Calculated properties

Calculations on PdRh9Ti2 (space group P4/mmm) with DFT-r2SCAN yield a real part of the dielectric function at 633 nm of -14 and an imaginary part of the dielectric function at 633 nm of 42. With DFT-r2SCAN, we obtain for Au3Pd4Mg (space group I4/mmm) a real part of the dielectric function at 633 nm of -7.0 and an imaginary part of the dielectric function at 633 nm of 16. With DFT-r2SCAN, we obtain for Sn5InSr2 (space group Immm) a real part of the dielectric function at 633 nm of -23 and an imaginary part of the dielectric function at 633 nm of 16. Calculations on Tc4LaGe2 (space group Cmmm) with DFT-r2SCAN yield a real part of the dielectric function at 633 nm of 20 and an imaginary part of the dielectric function at 633 nm of 20. With r2SCAN+rVV10, we obtain for BiGa4As3 (space group Amm2) a real part of the dielectric function at 633 nm of 17 and an imaginary part of the dielectric function at 633 nm of 10. With DFT-r2SCAN, we obtain for Al2Pt9Sc (space group P4/mmm) a real part of the dielectric function at 633 nm of 17 and an imaginary part of the dielectric function at 633 nm of 30. Calculations on AgSrSi2 (space group Cmcm) with DFT-r2SCAN yield a real part of the dielectric function at 633 nm of 0.64 and an imaginary part of the dielectric function at 633 nm of 13. Calculations on IrNdBa2O6 (space group Fm-3m) with DFT-r2SCAN yield a real part of the dielectric function at 633 nm of 5.2 and an imaginary part of the dielectric function at 633 nm of 0.22. With DFT-r2SCAN, we obtain for Ga4NiCoSc2 (space group Amm2) a real part of the dielectric function at 633 nm of -0.77 and an imaginary part of the dielectric function at 633 nm of 19. Calculations on ZnIrNi6 (space group P4/mmm) with DFT-r2SCAN yield a real part of the dielectric function at 633 nm of -14 and an imaginary part of the dielectric function at 633 nm of 26. Calculations on Pd15AlSn4 (space group P4/mmm) with DFT-r2SCAN yield a real part of the dielectric function at 633 nm of -8.2 and an imaginary part of the dielectric function at 633 nm of 34. Calculations on LaMg2P2 (space group P-3m1) with DFT-r2SCAN yield a real part of the dielectric function at 633 nm of 6.2 and an imaginary part of the dielectric function at 633 nm of 2.5. With DFT-r2SCAN, we obtain for NiZrHfP (space group P2_1/m) a real part of the dielectric function at 633 nm of 3.1 and an imaginary part of the dielectric function at 633 nm of 15. With DFT-r2SCAN, we obtain for ThAm2O6 (space group P-3m1) a real part of the dielectric function at 633 nm of 3.1 and an imaginary part of the dielectric function at 633 nm of 0.95. Calculations on PdCaAs (space group P-6m2) with DFT-r2SCAN yield a real part of the dielectric function at 633 nm of 3.8 and an imaginary part of the dielectric function at 633 nm of 6.2. With DFT-r2SCAN, we obtain for TiSc4N5 (space group I4/mmm) a real part of the dielectric function at 633 nm of 6.4 and an imaginary part of the dielectric function at 633 nm of 1.8.